According to DD-PBE0 on HSE06 geometries, the zirconium-oxygen pair (Zr_Y–O_i) in cubic Y2O3 (charge 0, spin 1/2, on the Y site with 6 O at a mean 2.28 Å, about C1 symmetry, nucleus: Y with 7 O at 2.24 to 2.48 Å, 2.3 Å from the atom with the most spin) (remark: this charge is never the stable one; the isotropic part lacks core polarization) has an isotropic ⁸⁹Y hyperfine coupling a of 7.99 MHz and an axial ⁸⁹Y hyperfine coupling b (A∥ = a + 2b) of -0.68 MHz.